At the HSEsol level, a (112̄0)-oriented trigonal GeSi₂ surface (P3m1) (hydrogen-terminated film, 3.9 Å thick) shows a calculated band gap of 2.83 eV. At the r2SCAN+D3(BJ) level, an atomically thin sheet of monoclinic Sb₄Se₃Te₃ (Pm) (2 ML) (remark: doubtful) shows an ionization energy of 5.42 eV.